Simulation summary

alpha-aluminium oxide [R-3c], complex formed by an Al-site vacancy and Mg on the Al site, charge -1, spin 1/2, about C1 symmetry, nucleus: Al with 6 O at 1.82 to 1.99 Å, 1.92 Å from the atom with the most spin by hybrid DFT (HSE06) (remark: the ground state is unsure; the isotropic part lacks core polarization) => isotropic ²⁷Al hyperfine coupling a -23.7 MHz, axial ²⁷Al hyperfine coupling b (A∥ = a + 2b) 1.15 MHz
wurtzite aluminium nitride [P63mc], Ge on the N site, charge 0, spin 1/2, about C1 symmetry, nucleus: Al with 3 N at 1.88 to 1.89 Å and 1 Ge at 2.26 Å, 2.26 Å from the atom with the most spin by DD-PBE0 on HSE06 geometries (remark: the isotropic part lacks core polarization) => isotropic ²⁷Al hyperfine coupling a -14.1 MHz, axial ²⁷Al hyperfine coupling b (A∥ = a + 2b) 0.59 MHz